Simulation summary

step HCOOH* → CHOH* + O* on DMBD-precovered Ru(101̄5) (1.2 DMBD/nm²), 1.69 nm² cell, dmbd: 2,3-dimethylbutadiene by r2SCAN+rVV10//rev-vdW-DF2 (remark: the same calculation in rev-vdW-DF2 missed its lab check on clean surfaces' barriers; the clean surface was searched harder than the layer; the clean surface's cell may differ in width) -> ΔΔE_TS (covered − clean, each vs. gas phase) 0.00 eV
dissociation of adsorbed HCOOH into adsorbed HCOO and H on Mo(321) with 2.4 preadsorbed Cp ligands per nm², 1.67 nm² cell by RPBE//rev-vdW-DF2 (remark: the layer has a lower arrangement that the search missed; the clean surface's cell may differ in width) -> ΔΔE_TS (covered − clean, each vs. gas phase) -0.03 eV
Rh(CH₂CHCH₂)(CO)₂(a) → Rh(CH₂CHCH₂)(CO)(a) + CO(a) on oxygen-precovered rhodium (211) at 7.5 O nm⁻², 1.07 nm² cell by r2SCAN+rVV10//rev-vdW-DF2 (remark: the same calculation in rev-vdW-DF2 missed its lab check on clean surfaces' barriers; the layer rearranges into a higher form than its reference, and a lower one may exist; the slab's lower magnetic state isn't used; it binds differently on the clean surface) -> ΔΔE_TS (covered − clean, each vs. gas phase) 2.19 eV
the reaction Ir(acac)3* → Ir(acac)2* + acac* on Ir(111) precovered with 15.5 Zn per nm², 1.61 nm² cell, acac: acetylacetonate by rev-vdW-DF2 (remark: this method missed its lab check on clean surfaces' barriers; the clean surface was searched harder than the layer; it binds differently on the clean surface; the clean surface's value is doubtful) -> ΔΔE_TS (covered − clean, each vs. gas phase) 2.38 eV